Within HSE06 hybrid DFT, intermetallic TaRh3 in R-3m, no. 166 is found to have a density of states within about 0.4 eV of the Fermi level of 0.373 states/eV per atom.